compound, space group, functional, r2SCAN spin Hall conductivity with spin polarization parallel to the spin current [ħ/e S/cm], spin Hall conductivity (r2SCAN) [ħ/e S/cm]
Bi3O3S, R-3, "r²SCAN, intrinsic part, bands filled at 300 K", 328, 54
ZrSiTe, "P4/nmm, no. 129", "r²SCAN, intrinsic part, bands filled at 300 K", 4, -187
W5Mo, "Cmmm, no. 65", "r²SCAN, intrinsic part, bands filled at 300 K", 117, -854
Mg2IrAg, "Fm-3m, no. 225", "r²SCAN, intrinsic part, bands filled at 300 K", 0, 998